[PBEsol on HSE06 geometries] m-hafnium oxide, Ag_i, charge +2, spin 1/2, about Ci symmetry, nucleus: Ag with 4 O at 2.07 Å and 2 Hf at 2.59 Å, part of the defect and with the most spin: atomic spin population (Voronoi partitioning) = 0.365 electrons